{"compound": "Al4 Sc1 Y3", "space_group": "P4/mmm, No. 123", "system": "(110) slab, 4.9-Å-thick slab", "method": "DFT-PBEsol", "work function φ [eV]": 3.18}
{"compound": "Mg4GaSn5", "space_group": "P4/mmm", "system": "(110) surface, 9.4 Å film", "method": "DFT-HSE06", "work function φ [eV]": 3.97}
{"compound": "Ge1 Ni2 Y1", "system": "(10-10) thin film, film thickness ~10 Å, plane indexed on the ordered lattice, Au replacing the outermost Ni atoms", "method": "DFT-HSE06", "work function φ [eV]": 3.57}
{"compound": "Hf2N (dihafnium nitride)", "space_group": "Pnnm, No. 58", "system": "(010) slab, 8.2-Å-thick slab", "method": "optB88-vdW", "work function φ [eV]": 3.58}